{"formula": "Pd2Ni4ZnCd5", "sg": "I4/mmm", "xc": "SevenNet-0 (machine-learned potential)", "Voigt–Reuss–Hill shear modulus [GPa]": 25.88, "Hill Young's modulus EH [GPa]": 72.46, "frequency of the highest optical mode at Γ in the computed cell [cm^-1]": 209.5, "mixing energy relative to PdNi₂Zn₃ and PdNi₂Cd₃ in the P4/mmm structure [meV atom⁻¹]": 2.972, "νH": 0.400, "vL (polycrystal) [km/s]": 4.011}
{"formula": "cubic MoFeCoPb", "sg": "F4̄3m", "xc": "PET-OMat-S (machine-learned potential)", "Voigt–Reuss–Hill shear modulus [GPa]": 31.07, "Hill Young's modulus EH [GPa]": 87.02, "elastic constant C11 [GPa]": 165.0, "elastic constant C12 [GPa]": 135.9, "elastic constant C44 [GPa]": 51.36, "νH": 0.400}
{"formula": "CdHg2ZnS3Se", "sg": "Pm", "xc": "MACE-MPA-0 (machine-learned potential)", "Voigt–Reuss–Hill shear modulus [GPa]": 16.52, "Hill Young's modulus EH [GPa]": 44.57, "frequency of the highest optical mode at Γ in the computed cell [cm^-1]": 270.2, "mixing energy relative to Cd₃ZnS₃Se and Hg₃ZnS₃Se in the Pm structure [meV atom⁻¹]": 0.098, "νH": 0.349, "vL (polycrystal) [km/s]": 3.429}
{"formula": "tetragonal ordered In₀.₄Ga₀.₂Al₀.₄As", "sg": "I4̄m2", "xc": "PET-MAD-S 1.6 (machine-learned potential)", "Voigt–Reuss–Hill shear modulus [GPa]": 33.50, "Hill Young's modulus EH [GPa]": 85.12, "elastic constant C11 [GPa]": 113.0, "elastic constant C12 [GPa]": 25.15, "elastic constant C13 [GPa]": 46.94, "elastic constant C33 [GPa]": 92.60}
{"formula": "RhPtCu4", "sg": "P4/mmm", "xc": "PET-OMAD-S (machine-learned potential)", "Voigt–Reuss–Hill shear modulus [GPa]": 45.10, "Hill Young's modulus EH [GPa]": 124.7, "elastic constant C11 [GPa]": 276.1, "elastic constant C12 [GPa]": 128.0, "elastic constant C13 [GPa]": 176.4, "elastic constant C33 [GPa]": 168.7}
{"formula": "Cs3RbTlBr5", "sg": "P1", "xc": "r²SCAN", "Voigt–Reuss–Hill shear modulus [GPa]": 5.51, "Hill Young's modulus EH [GPa]": 14.42, "frequency of the highest optical mode at Γ in the computed cell [cm^-1]": 90.13, "mixing energy relative to Cs₄TlBr₅ and Rb₄TlBr₅ in the I4 structure [meV atom⁻¹]": 3.452, "νH": 0.309, "vL (polycrystal) [km/s]": 2.230}
{"formula": "hexagonal Ta₄AuC₂S", "sg": "P6̄m2", "xc": "MACE-MPA-0 (machine-learned potential)", "remark": "doubtful: it relaxed to a cell whose proportions differ from the given one's by over 8%", "Voigt–Reuss–Hill shear modulus [GPa]": 67.00, "Hill Young's modulus EH [GPa]": 179.7, "elastic constant C11 [GPa]": 314.0, "elastic constant C12 [GPa]": 106.2, "elastic constant C13 [GPa]": 145.3, "elastic constant C33 [GPa]": 277.8}
{"formula": "tetragonal AgCuBi", "sg": "I4mm", "xc": "PET-OMAD-S (machine-learned potential)", "Voigt–Reuss–Hill shear modulus [GPa]": 14.96, "Hill Young's modulus EH [GPa]": 42.37, "elastic constant C11 [GPa]": 102.6, "elastic constant C12 [GPa]": 80.60, "elastic constant C13 [GPa]": 77.17, "elastic constant C33 [GPa]": 87.20}
{"formula": "rhombohedral Cu₂SnBr₆", "sg": "R3̄", "xc": "rVV10", "Voigt–Reuss–Hill shear modulus [GPa]": 8.91, "Hill Young's modulus EH [GPa]": 23.37, "elastic constant C11 [GPa]": 45.96, "elastic constant C12 [GPa]": 19.43, "elastic constant C13 [GPa]": 9.43, "elastic constant C33 [GPa]": 27.21}
{"formula": "tetragonal TiAgAl₂", "sg": "P4/mmm", "xc": "PET-OMAD-S (machine-learned potential)", "Voigt–Reuss–Hill shear modulus [GPa]": 52.04, "Hill Young's modulus EH [GPa]": 134.1, "elastic constant C11 [GPa]": 183.7, "elastic constant C12 [GPa]": 48.61, "elastic constant C13 [GPa]": 88.88, "elastic constant C33 [GPa]": 132.7}
{"formula": "cubic Ba₂ZrPdO₆", "sg": "Fm3̄m", "xc": "GGA-PBEsol", "Voigt–Reuss–Hill shear modulus [GPa]": 96.61, "Hill Young's modulus EH [GPa]": 243.0, "elastic constant C11 [GPa]": 328.9, "elastic constant C12 [GPa]": 86.03, "elastic constant C44 [GPa]": 82.86, "νH": 0.258}
{"formula": "zircon ScVO₄", "xc": "PET-OMAD-S (machine-learned potential)", "Voigt–Reuss–Hill shear modulus [GPa]": 43.62, "Hill Young's modulus EH [GPa]": 119.5, "elastic constant C11 [GPa]": 256.7, "elastic constant C12 [GPa]": 77.52, "elastic constant C13 [GPa]": 103.0, "elastic constant C33 [GPa]": 300.4}
{"formula": "tetragonal BaMn₂NAs", "sg": "I4mm", "xc": "SevenNet-0 (machine-learned potential)", "Voigt–Reuss–Hill shear modulus [GPa]": 25.98, "Hill Young's modulus EH [GPa]": 70.13, "elastic constant C11 [GPa]": 154.4, "elastic constant C12 [GPa]": 51.36, "elastic constant C13 [GPa]": 47.50, "elastic constant C33 [GPa]": 108.8}
{"formula": "rhombohedral LiLaAg₂", "sg": "R3̄m", "xc": "PET-OMAD-S (machine-learned potential)", "Voigt–Reuss–Hill shear modulus [GPa]": 14.66, "Hill Young's modulus EH [GPa]": 40.02, "elastic constant C11 [GPa]": 66.75, "elastic constant C12 [GPa]": 41.08, "elastic constant C13 [GPa]": 37.41, "elastic constant C33 [GPa]": 79.00}
{"formula": "Ta6GaSi", "sg": "Pm-3", "xc": "PET-OMat-S (machine-learned potential)", "Voigt–Reuss–Hill shear modulus [GPa]": 52.34, "Hill Young's modulus EH [GPa]": 143.6, "elastic constant C11 [GPa]": 253.1, "elastic constant C12 [GPa]": 152.6, "elastic constant C44 [GPa]": 53.77, "νH": 0.371}
{"formula": "RhNi4Al5", "sg": "P4/mmm", "xc": "PET-OMat-S (machine-learned potential)", "Voigt–Reuss–Hill shear modulus [GPa]": 77.51, "Hill Young's modulus EH [GPa]": 200.8, "elastic constant C11 [GPa]": 224.9, "elastic constant C12 [GPa]": 128.8, "elastic constant C13 [GPa]": 138.0, "elastic constant C33 [GPa]": 213.1}
{"formula": "tetragonal LiGaTe₂", "sg": "P4̄m2", "xc": "PET-MAD-S 1.6+D3(BJ) (machine-learned potential)", "Voigt–Reuss–Hill shear modulus [GPa]": 15.82, "Hill Young's modulus EH [GPa]": 40.73, "elastic constant C11 [GPa]": 70.43, "elastic constant C12 [GPa]": 8.87, "elastic constant C13 [GPa]": 21.26, "elastic constant C33 [GPa]": 45.50}
{"formula": "hexagonal Ti₂CSb", "sg": "P6₃/mmc", "xc": "SevenNet-0 (machine-learned potential)", "Voigt–Reuss–Hill shear modulus [GPa]": 53.19, "Hill Young's modulus EH [GPa]": 141.5, "elastic constant C11 [GPa]": 221.2, "elastic constant C12 [GPa]": 125.2, "elastic constant C13 [GPa]": 91.56, "elastic constant C33 [GPa]": 196.1}
{"formula": "trigonal Ga₅AlAs₂Sb₄", "sg": "P3m1", "xc": "GGA-PBEsol", "Voigt–Reuss–Hill shear modulus [GPa]": 31.65, "Hill Young's modulus EH [GPa]": 79.87, "elastic constant C11 [GPa]": 102.5, "elastic constant C12 [GPa]": 34.96, "elastic constant C13 [GPa]": 29.13, "elastic constant C33 [GPa]": 111.2}
{"formula": "Mg2Y2HgAu3", "sg": "I4mm", "xc": "PET-MAD-S 1.6 (machine-learned potential)", "Voigt–Reuss–Hill shear modulus [GPa]": 24.80, "Hill Young's modulus EH [GPa]": 66.21, "elastic constant C11 [GPa]": 105.0, "elastic constant C12 [GPa]": 27.55, "elastic constant C13 [GPa]": 59.68, "elastic constant C33 [GPa]": 108.2}
{"formula": "monoclinic ordered In₀.₅Ga₀.₅S", "sg": "Cm", "xc": "PET-OMAD-S+D3(BJ) (machine-learned potential)", "remark": "doubtful: it relaxed to a cell whose proportions differ from the given one's by over 8%", "Voigt–Reuss–Hill shear modulus [GPa]": 26.18, "Hill Young's modulus EH [GPa]": 66.84, "νH": 0.277}
{"formula": "rhombohedral ScInS₂", "sg": "R3̄m", "xc": "GGA-PBEsol", "Voigt–Reuss–Hill shear modulus [GPa]": 31.52, "Hill Young's modulus EH [GPa]": 79.26, "elastic constant C11 [GPa]": 99.71, "elastic constant C12 [GPa]": 26.43, "elastic constant C13 [GPa]": 32.02}
{"formula": "orthorhombic TiWRuAl₃", "sg": "Amm2", "xc": "SevenNet-0 (machine-learned potential)", "Voigt–Reuss–Hill shear modulus [GPa]": 26.84, "Hill Young's modulus EH [GPa]": 76.32, "νH": 0.422, "vL (polycrystal) [km/s]": 5.114, "polycrystalline transverse sound velocity [km/s]": 1.879, "elastic Debye temperature θD [K]": 257.2}
{"formula": "tetragonal Zr₂ReRh", "sg": "P4/mmm", "xc": "MACE-MPA-0 (machine-learned potential)", "Voigt–Reuss–Hill shear modulus [GPa]": 74.86, "Hill Young's modulus EH [GPa]": 198.9, "elastic constant C11 [GPa]": 359.8, "elastic constant C12 [GPa]": 120.9, "elastic constant C13 [GPa]": 115.0, "elastic constant C33 [GPa]": 322.8}
{"formula": "orthorhombic BaYAgSTe₂", "sg": "Cmcm", "xc": "PET-OMAD-S (machine-learned potential)", "Voigt–Reuss–Hill shear modulus [GPa]": 26.64, "Hill Young's modulus EH [GPa]": 66.62, "frequency of the highest optical mode at Γ in the computed cell [cm^-1]": 243.4, "νH": 0.250, "vL (polycrystal) [km/s]": 3.614, "polycrystalline transverse sound velocity [km/s]": 2.086}
{"formula": "monoclinic Cs₂LaBiS₄", "sg": "P2/m", "xc": "SevenNet-l3i5 (machine-learned potential)", "Voigt–Reuss–Hill shear modulus [GPa]": 18.61, "Hill Young's modulus EH [GPa]": 47.56, "νH": 0.278, "vL (polycrystal) [km/s]": 3.554, "polycrystalline transverse sound velocity [km/s]": 1.972, "elastic Debye temperature θD [K]": 205.6}
{"formula": "tetragonal Mg₃RhCu₂", "sg": "P4/mmm", "xc": "PET-OMAD-S (machine-learned potential)", "Voigt–Reuss–Hill shear modulus [GPa]": 40.87, "Hill Young's modulus EH [GPa]": 105.3, "elastic constant C11 [GPa]": 116.6, "elastic constant C12 [GPa]": 70.56, "elastic constant C13 [GPa]": 69.50, "elastic constant C33 [GPa]": 98.58}
{"formula": "tetragonal SrPbS₂", "sg": "P4/mmm", "xc": "GGA-PBEsol", "Voigt–Reuss–Hill shear modulus [GPa]": 31.25, "Hill Young's modulus EH [GPa]": 79.26, "frequency of the highest optical mode at Γ in the computed cell [cm^-1]": 215.8, "νH": 0.268, "vL (polycrystal) [km/s]": 4.162, "polycrystalline transverse sound velocity [km/s]": 2.342}
{"formula": "tetragonal SrAuZnSi₂", "sg": "I4̄m2", "xc": "SevenNet-l3i5 (machine-learned potential)", "Voigt–Reuss–Hill shear modulus [GPa]": 22.91, "Hill Young's modulus EH [GPa]": 62.32, "elastic constant C11 [GPa]": 105.9, "elastic constant C12 [GPa]": 42.57, "elastic constant C13 [GPa]": 66.21, "elastic constant C33 [GPa]": 117.5}
{"formula": "VW", "sg": "Fd-3m", "xc": "PET-OMAD-S (machine-learned potential)", "Voigt–Reuss–Hill shear modulus [GPa]": 64.48, "Hill Young's modulus EH [GPa]": 176.9, "elastic constant C11 [GPa]": 327.4, "elastic constant C12 [GPa]": 182.2, "elastic constant C44 [GPa]": 59.56, "νH": 0.372}
{"formula": "rhombohedral ordered Mg₀.₈Zn₀.₂Te", "sg": "R3m", "xc": "GGA-PBEsol", "Voigt–Reuss–Hill shear modulus [GPa]": 12.98, "Hill Young's modulus EH [GPa]": 34.98, "elastic constant C11 [GPa]": 58.49, "elastic constant C12 [GPa]": 28.61, "elastic constant C13 [GPa]": 26.19}
{"formula": "tetragonal MnIr₈", "sg": "I4/mmm", "xc": "MACE-MPA-0 (machine-learned potential)", "Voigt–Reuss–Hill shear modulus [GPa]": 201.8, "Hill Young's modulus EH [GPa]": 508.8, "elastic constant C11 [GPa]": 637.2, "elastic constant C12 [GPa]": 183.6, "elastic constant C13 [GPa]": 242.5, "elastic constant C33 [GPa]": 578.4}